Simulation summary

crystal, symmetry, system, theory, remark, result, measured
Mn3N2, -, "(101) slab, about 11 Å thick, with cadmium in place of the outermost manganese", DFT-HSE06, -, magnetic moment 1.61 Bohr magnetons per atom, -
SrRu2Ge2, "I4/mmm, no. 139", "(101) face, thickness t = 11.9 Å", WC, -, vacuum work function 4.32 eV, -
MnCr2Co6Ge3, C2/m, -, N12, doubtful: it includes the strain energy of another functional's geometry, mixing energy relative to MnCo2Ge and CrCo2Ge in the P4/mmm structure 3.050 meV per atom, -
UBi2O6, "P-3m1, no. 164", "(11-20) face, thickness t = 3.9 Å", DFT-r2SCAN, -, calculated direct band gap 2.352 eV, -
HfCo6Zn5, "Cmmm, no. 65", "(010) face, thickness t = 18.2 Å", DFT-r2SCAN, "doubtful: the cells may be in different spin or electronic states, so their differences needn't come from the stated change", DOS near EF (about ±0.2 eV) 0.772 states/eV per atom, -
SrPd2Al, "Pmmn, no. 59", "(010) face, thickness t = 13.7 Å", vdW-DF, -, vacuum work function 3.30 eV, -
orthorhombic-I ZrO2, Pbca, "(010) surface, 5.0 Å film", HISS, -, calculated electronic band gap 5.92 eV, ZrO2 (phase not stated): band gap 5.8 eV (gate oxide)
CaBi2O6, "P-31m, no. 162", "(11-20) face, thickness t = 11.1 Å", MACE-MPA-0 (machine-learned potential), -, surface energy σ 0.82 J m-2, -